DFT results

gas-phase reaction Rh(allyl)(cod) + NH3 → Rh(NH2)(cod) + propene, cod: 1,5-cyclooctadiene
functional: ωB97M(2)//PBE0-D3(BJ)
remark: not checked against measurements; the saddle lies below the separated products; the barrier from the reactants' complex may be much higher
one-step barrier height in enthalpy at 298 K with respect to the free reactants: 81.5 kJ/mol